clean AlN(10-10) slab, Mg atom (bonded to 4 C, and to 2 N and Al of the surface) of intact adsorbed MgCp2, adsorbate coverage of 1.08 per nm²; PBEsol ΔSCF on r2SCAN+rVV10 geometries (remark: its lab check passed, but had no case like this; partly dissociated, with a bond stretched by over 18%; its calibration, in a metal, may not carry over); Mg 2p3/2 XPS binding energy referred to the vacuum level of the surface before adsorption and calibrated to a single measured peak: 55.63 eV
gaseous Re(OH)2⁺, triplet, cation of: dihydroxorhenium; B2GP-PLYP-D3(BJ)//ωB97X-D3(BJ) (remark: the singlet is spin-contaminated, so the true gap is probably about twice this; a ground state's spin is unsure); ΔE(triplet → singlet) excluding zero-point energy: 0.23 eV
SiF2 adsorbate on Mo(321); r2SCAN+rVV10//rev-vdW-DF2 (remark: the same calculation in rev-vdW-DF2 missed its lab check); ΔE_ads (negative for stable adsorption): -3.53 eV; formation energy referenced to gas-phase HF, SiH4 and H2: -4.38 eV
wurtzite AlN with Er on 41.7% of the cation sites, stress-free, one quasi-random Al28Er20N48 cell, uniform polarization reversal through the layered hexagonal structure; HSE06 on r2SCAN+rVV10 geometries (remark: not checked against measurements); ferroelectric switching energy barrier: 154.1 meV per formula unit
pristine CoSi2(111) terminated by a complete Si–Co–Si triple layer, Al atom (bonded to 3 C, and to Si and Co of the surface) of intact adsorbed AlEt3, adsorbate coverage of 0.91 per nm²; r2SCAN ΔSCF on r2SCAN+rVV10 geometries (remark: not checked against measurements; at best metastable, as a reacted form is lower); core-level Al 2p3/2 binding-energy shift (relative to Al bonded to 3 C in gaseous AlEt3, after adding the adsorbate-free surface's work function): -1.14 eV; initial-state part of the Al 2p3/2 shift (relative to Al bonded to 3 C in gaseous AlEt3, after adding the adsorbate-free surface's work function): 1.45 eV; final-state (screening) part of the Al 2p3/2 shift (relative to Al bonded to 3 C in gaseous AlEt3, after adding the adsorbate-free surface's work function): -2.59 eV
SiH(ads) on tetragonal MoSi2(112), Si termination, periodic surface cell of 1.24 square nanometres; rev-vdW-DF2 (remark: not checked against measurements); average formation energy per adsorbed species at 0.8 per square nanometre, relative to SiH4 and H2 in the gas phase: -0.31 eV; average formation energy per adsorbed species at 7.3 per square nanometre, relative to SiH4 and H2 in the gas phase: -0.31 eV; average formation energy per adsorbed species at 9.7 per square nanometre, relative to SiH4 and H2 in the gas phase: -0.24 eV
c-boron nitride, Cu interstitial defect, defect charge -1, carrier-phonon scattering not included; r2SCAN + T-matrix and Boltzmann transport (remark: this method missed its lab check on dopants that give free carriers; the defect's scattering is probably a little low; rough, as it's largely extrapolated to long waves); lattice thermal conductivity at 300 K for a defect concentration of 1 × 10²¹ cm⁻³: 75.1 W/(m K)
fragmentation of adsorbed SiF3N(CH3)2 into N(CH3)2 and SiF3 adspecies on Si-terminated Mo3Si(110); harmonic transition-state theory on r2SCAN+rVV10//rev-vdW-DF2 (remark: the same calculation in rev-vdW-DF2 missed its lab check on barriers; DFT didn't follow the whole path); log₁₀ of the forward rate constant kf (s⁻¹) at 200 °C: 7.9; log₁₀ of the forward rate constant kf (s⁻¹) at 300 °C: 8.5; log₁₀ of the forward rate constant kf (s⁻¹) at 400 °C: 8.9; common logarithm of the rate constant of the back reaction in s⁻¹ per site, at 300 °C and unit coverages: 6.2; log10 of the fraction of gas-phase collisions with the surface that lead to reaction at 300 °C: -3.2
amorphous HfO2 with 6.7 OH/nm², trichloro(propyl)silane adsorbed, 1.19 nm² periodic slab model; ωB97M-V//r2SCAN+rVV10 (remark: not checked against measurements; includes a rearrangement of the surface; one patch of a glass that a learned potential made); adsorption energy of the intact molecule, negative when bound: -1.02 eV
CH2NH adsorbed on W(110); r2SCAN+rVV10//rev-vdW-DF2 (remark: the same calculation in rev-vdW-DF2 missed its lab check on binding energies); harmonic Gibbs free energy of adsorption at 10 Pa and 200 °C: -1.88 eV; harmonic Gibbs free energy of adsorption at 10 Pa and 300 °C: -1.61 eV; harmonic Gibbs free energy of adsorption at 10 Pa and 400 °C: -1.34 eV
amorphous In-Ga-Zn oxide (In:Ga:Zn = 2:1:2), In atom (with a share of the trapped electrons; neighbours O at 2.16, 2.24, 2.24, 2.29 and 2.43 Å; nearest metal Zn at 2.66 Å; 2.57 Å from the defect) at interstitial H (charge -1; as a hydroxyl; nearest metals Zn at 2.5 Å, In at 2.6 Å, Ga at 2.6 Å, Zn at 2.6 Å and Zn at 2.7 Å); HSE06 on r2SCAN geometries (remark: such values missed their lab check, which had only other elements; a learned potential made the glass; it may ionize in a larger cell; metals trap two of the electrons, and in HSE06 such forms are almost never as stable as charge +1; the sign means little, as η is near 1); ¹¹⁵In quadrupolar coupling constant C_Q: -276 MHz; asymmetry parameter of the nuclear quadrupole interaction: 0.89
surface reaction RuF5(ads) + AlH3(ads) → AlH3F(ads) + RuF4(ads) on Ru(0001); r2SCAN+rVV10//rev-vdW-DF2 (remark: this method puts whole depositions too far uphill); ΔE_rxn (species adsorbed separately): -2.34 eV
amorphous In-Ga-Zn oxide (In:Ga:Zn = 2:2:1), In atom (bonded to 5 O at 2.03 to 2.34 Å), defect-free, quenched sample 2; r2SCAN with semicore states (remark: such values missed their lab check, which had only other elements; a learned potential made the glass); ¹¹⁵In quadrupolar coupling constant C_Q: -200 MHz
non-crystalline InGaZnO4, O atom (bonded to 2 In and 2 Zn; 3.33 Å from the defect) at an O vacancy (charge 0; the missing O was bonded to 1 In, 1 Ga and 1 Zn; nearest metals In at 1.6 Å, Ga at 1.7 Å, Zn at 2.2 Å, Zn at 3.0 Å and Ga at 3.6 Å); HSE06 on r2SCAN geometries (remark: such values missed their lab check; a learned potential made the glass); ¹⁷O quadrupole coupling constant (C_Q): 1.91 MHz
clean NiAl(110) slab, surface Ni atom (bonded to 6 Al and 4 Ni, and to Si of the adsorbate; 0.1 Å below the adsorbate-free surface's top heavy atom) beside reacted SiH(NMe2)3 (split into C6H18N3Si (on Al and Ni) and H (on Ni)), adsorbate coverage of 1.08 per nm²; r2SCAN on r2SCAN+rVV10 geometries (remark: other products may be lower); ground-state q_Bader(Ni): -1.96 e; Bader charge of Ni with the core hole (hole charge included): -1.16 e
amorphous SiO2 surface bearing 1.4 free OH groups per square nanometer, etch step (*O)SiF3 + HF(g) + H2O(g) → *OH + H2O(g) + SiF4(g) (HF breaking the last Si-O back bond, with H2O as the proton's relay; once the site has reacted with 2 HF), initial d(Si-F) = 1.56, 1.57, 1.58 Å and d(Si-O) = 1.59 Å at the reacting Si, 1.59 Å bond broken, cell area 1.45 nm²; r2SCAN+rVV10 (remark: not checked against measurements; a lower adsorbed state, with the proton already passed, may exist; one patch of a glass that a learned potential made; one site of one small amorphous model; the surface is metastable, as it has a lower form); pre-reaction coadsorption energy of the two molecules (negative values indicate binding): -1.78 eV